DFT results

formula & space group & system & method & remark & result \\
\hline
CoPd$_2$Ni$_6$ & C2/m, No. 12 & - & PET-OMat-S (machine-learned potential) & - & shear modulus (Hill average) 79.88 GPa; Young's modulus (Hill average) 209.3 GPa; Poisson's ratio (Hill average) 0.310; longitudinal speed of sound in a polycrystal 5.473 km/s; transverse speed of sound in a polycrystal 2.870 km/s; elastic Debye temperature 418.9 K \\
Pb3S2Te & P-3m1 & P-3m1 order with 17% unlike pairs & TPSS & doubtful: it includes the strain energy of another functional's geometry & energy of formation -0.49 eV/atom \\
CH4Sb2Te & P21212 & at 0.5 GPa & DFT (LDA) & - & density of states within about 0.4 eV of the Fermi level 0.203 states/eV per atom \\
V$_6$Cr$_2$Mo$_3$In & Immm, No. 71 & under an applied pressure of 12 GPa & DFT (LDA) & - & density of states within about 0.4 eV of the Fermi level 0.789 states/eV per atom \\
Pd$_2$MnGa & Fm$\bar{3}$m, No. 225 & under an applied pressure of 20 GPa & optB86b-vdW & - & mean Fermi velocity 6.072 10⁵ m/s; largest spin moment on one atom 3.589 μB \\
Y$_2$Ga$_4$ScAlN$_8$ & Amm2, No. 38 & uniaxially strained by -1% along [001] & DFT-r2SCAN & - & volume 13.1 Å³/atom \\
TiSn$_2$NbSe$_8$ & P3m1, No. 156 & - & BEEF-vdW & - & volume 26.8 Å³/atom \\
C$_6$H$_6$In$_2$F$_2$O$_4$ & P$\bar{1}$, No. 2 & - & HSE06+D3 & doubtful & hole mass (harmonic mean over directions) 4.245 m_e \\
Mg3Y3PtCu2 & P-62m & at 4 GPa & DFT-HSE06 & - & calculated band gap 0.00 eV \\
Cd$_2$SnGeAs$_4$ & I$\bar{4}$2m, No. 121 & - & SevenNet-l3i5 (machine-learned potential) & - & lowest optical phonon at the zone centre (negative if imaginary) 46.53 cm⁻¹ \\
Ru6CoAu & Pm-3 & - & DFT-PBEsol & - & density of states within about 0.2 eV of the Fermi level 1.313 states/eV per atom; spin polarisation near the Fermi level 9.60 %; largest spin moment on one atom 1.288 μB \\
Sc2OsCu & P4/mmm & - & DFT-HSE06 & - & lowest optical phonon at the zone centre (negative if imaginary) 116.7 cm⁻¹ \\